First-principles data

Within r²SCAN+rVV10, C14H16CuN8O10 (No. 2) is found to have a magnetization M of 0.02 μB/atom.
Within r²SCAN, Zr2Fe (No. 62) is found to have a magnetization M of 0.00 μB/atom.
Within r²SCAN, Mo4Fe3 (No. 191) is found to have a magnetization M of 0.00 μB/atom.
Within r²SCAN, Ba6Pd2N (No. 14) is found to have a magnetization M of 0.03 μB/atom.
Within r²SCAN, CoGaAlS4 (P4122) is found to have a magnetization M of 0.00 μB/atom.
La4InBiN (Cmcm) was studied in r²SCAN+rVV10, where its magnetization M equals 0.06 μB/atom.
NbFe2Pd6 (No. 12) was studied in r²SCAN, where its magnetization M equals 0.77 μB/atom.
KNpN2 (No. 12) was studied in r²SCAN, where its magnetization M equals 0.00 μB/atom.